First-principles data

r2SCAN+U predicts that BiFe2PaO8 (I-4m2) has a states at Fermi level with spin-orbit coupling of 0.06 per eV per atom.
r²SCAN gives the 193Ir Mössbauer spectrum of Ir7Si (Fm-3m) a mean isomer shift against Ir metal of -0.11 mm/s.
r2SCAN+U shifted to the HSE06 gap gives Li$_3$Co(BO$_3$)$_2$ (P$\bar{1}$, no. 2) an onset of direct absorption at 1 per μm of 3.09 eV, a calculated onset above band gap of 0.01 eV, an onset of direct absorption at 10 per μm of 3.46 eV, a direct absorption at 589 nm of 0.00 per μm and an efficiency of an ideal solar cell 0.5 μm thick by direct absorption of 3.4 %.
r2SCAN+rVV10 gives LaRuSb$_2$ (P4/nmm, no. 129) a mean Bader charge (La) of 1.53 e, a mean Bader charge (Ru) of -0.63 e and a mean Bader charge (Sb) of -0.45 e.
r²SCAN predicts that Rb$_2$CoAgH$_6$ (P$\bar{3}$m1, no. 164) has a mean Bader basin volume (Rb) of 29.3 Å³, a mean Bader basin volume (Co) of 10.8 Å³, a mean Bader basin volume (Ag) of 23.6 Å³ and a mean Bader basin volume (H) of 9.7 Å³.
r2SCAN+rVV10 shifted to the HSE06 gap gives CuMoTeO$_6$ (P2$_1$2$_1$2, no. 18) a refractive index at long wavelengths of 2.12, an electronic permittivity of 4.49, a refractive index at 589 nm of 2.17, a birefringence at long wavelengths of 0.155, a birefringence at 589 nm of 0.172 and a Abbe number of 27.
HSE06 gives BaIn$_2$P$_2$ (P6$_3$/mmc, no. 194) a calculated least direct gap of 0.79 eV and a calculated band gap with spin-orbit coupling of 0.79 eV.
r²SCAN predicts that Cu$_9$Se$_8$ (P1, no. 1) has an electrons per atom (filled shells, Cu 3d) of 9.6, a band centre from the Fermi level (filled shells, Cu 3d) of -2.57 eV, an electrons per atom (filled shells, Se 4p) of 4.8 and a band centre from the Fermi level (filled shells, Se 4p) of -3.37 eV.
r2SCAN+rVV10 predicts that Ba2USe2S2 (I4/mmm) has a field gradient Vzz (Ba) of -4.77 ×10²¹ V/m², a field gradient's asymmetry (Ba) of 0.00, a quadrupole coupling size (Ba) of 27.2 MHz, a highest NQR line (Ba) of 13.6 MHz, a field gradient Vzz (Se) of -6.72 ×10²¹ V/m² and a field gradient's asymmetry (Se) of 0.00.
r2SCAN+rVV10 predicts that Sn$_4$SbTeSe$_2$ (P2/m, no. 10) has a width of hyperbolic range of 0.00 eV and a mean interband ε2 from 800 to 2500 nm of 26.
r²SCAN gives TiCuSn$_2$ (P4/nmm, no. 129) a nearest neighbours (Cu–Sn) of 2.60 Å, a nearest neighbours (Sn–Sn) of 2.88 Å and a nearest neighbours (Ti–Sn) of 2.95 Å.
r²SCAN gives Y$_3$Mg$_3$Pd$_2$Au (P$\bar{6}$2m, no. 189) a states at the Fermi level of 0.81 per eV per atom.
r²SCAN predicts that PtGaGe (F-43m) has a mean Bader basin volume (Pt) of 22.7 Å³, a mean Bader basin volume (Ga) of 13.8 Å³ and a mean Bader basin volume (Ge) of 16.5 Å³.
r2SCAN+rVV10 gives Sb2OS2 (C2/m) an energy of formation of -0.7 eV per atom.
HSE06 predicts that La$_3$ScS$_6$ (Pnnm, no. 58) has a calculated band gap of 1.3 eV.
r2SCAN+rVV10 gives Ag$_2$MgAlTe$_4$ (I$\bar{4}$, no. 82) a mean Bader charge (Ag) of 0.16 e, a mean Bader charge (Mg) of 1.59 e, a mean Bader charge (Al) of 1.99 e and a mean Bader charge (Te) of -0.97 e.
r²SCAN gives TiTa2NbB4 (Pmm2) a mean Bader basin volume (Ti) of 9.1 Å³, a mean Bader basin volume (Ta) of 13.6 Å³, a mean Bader basin volume (Nb) of 12.7 Å³ and a mean Bader basin volume (B) of 9.9 Å³.
r²SCAN predicts that LaCo$_2$Sn$_2$ (C2/m, no. 12) has an electrons per atom (filled shells, Sn 5s) of 1.4, a band centre from the Fermi level (filled shells, Sn 5s) of -7.66 eV, an electrons per atom (filled shells, Sn 5p) of 3.0 and a band centre from the Fermi level (filled shells, Sn 5p) of -2.78 eV.
r²SCAN predicts that Y5PtS4 (I4/mmm) has a states at the Fermi level per eV per atom of its element (Y 4d) of 0.72, a states at the Fermi level per eV per atom of its element (Pt 5d) of 0.13 and a states at the Fermi level per eV per atom of its element (S 3p) of 0.070.
r²SCAN predicts that CaPtZnGe2 (I-4m2) has an absorption of a small sphere in water (400 to 700 nm) of 14 μm²/μm³ and an absorption of a small sphere in water (700 to 1350 nm) of 9.4 μm²/μm³.
r²SCAN gives BaPdPtIn$_5$ (Imm2, no. 44) a unscreened plasma energy of free electrons of 4.48 eV, a least unscreened plasma energy over polarisations of 3.88 eV, a lowest plasmon of 11.22 eV, a plasmonic quality −ε1/ε2 at 633 nm of 0.59, a sunlight absorbed by an opaque piece of 35 % and a daylight through a 10 nm film of 26 %.
r²SCAN gives Sc$_5$AsSe$_5$ (C2/m, no. 12) a mean Bader basin volume (Sc) of 11.1 Å³, a mean Bader basin volume (As) of 30.0 Å³ and a mean Bader basin volume (Se) of 31.2 Å³.
r²SCAN predicts that CuInHfSe$_3$ (P2$_1$/m, no. 11) has a shear modulus of 16.1 GPa, a Young's modulus of 42.1 GPa, a Poisson ratio of 0.31, a density of 6.76 g/cm³, a hydrostatic bulk modulus of 34.0 GPa and a universal anisotropy index of 3.8.
r²SCAN predicts that Ba$_2$Al$_7$Si (P$\bar{4}$m2, no. 115) has a shear modulus of 37.4 GPa, a Young's modulus of 91.5 GPa, a Poisson ratio of 0.22, a density of 3.50 g/cm³, a hydrostatic bulk modulus of 55.0 GPa and a universal anisotropy index of 0.15.
r²SCAN gives IrGa$_3$ (P4$_2$/mnm, no. 136) a distance to the next valence band of 0.00 eV.
r2SCAN+U gives MgW$_4$O$_{12}$ (P1, no. 1) a nearest neighbours (W–O) of 1.79 Å and a nearest neighbours (Mg–O) of 2.09 Å.
r²SCAN gives Cu$_2$Al (Cmcm, no. 63) a volume of 12 Å³ per atom.
r²SCAN predicts that Zn$_4$Al (I4/m, no. 87) has a permittivity at 633 nm (ε1) of -31 and a permittivity at 633 nm (ε2) of 4.4.
r2SCAN+U predicts that Rb$_2$Y$_2$NpO$_6$ (C2/m, no. 12) has a mean Bader basin volume (Rb) of 26.0 Å³, a mean Bader basin volume (Y) of 13.0 Å³, a mean Bader basin volume (Np) of 17.2 Å³ and a mean Bader basin volume (O) of 17.5 Å³.
r2SCAN+U predicts that CsCoF$_4$ (I4/mcm, no. 140) has a mean Bader charge (Cs) of 0.94 e, a mean Bader charge (Co) of 2.00 e and a mean Bader charge (F) of -0.74 e.
r²SCAN gives Rb$_3$Co$_2$H$_9$ (P6$_3$/mmc, no. 194) a mean electron mass of 2.00 electron masses.
r²SCAN predicts that Ba$_2$RhSn$_6$ (P$\bar{3}$m1, no. 164) has a field gradient Vzz (Ba) of 0.95 ×10²¹ V/m², a field gradient's asymmetry (Ba) of 0.00, a quadrupole coupling size (Ba) of 5.43 MHz, a highest NQR line (Ba) of 2.71 MHz, a field gradient Vzz (Rh) of -4.17 ×10²¹ V/m² and a field gradient's asymmetry (Rh) of 0.00.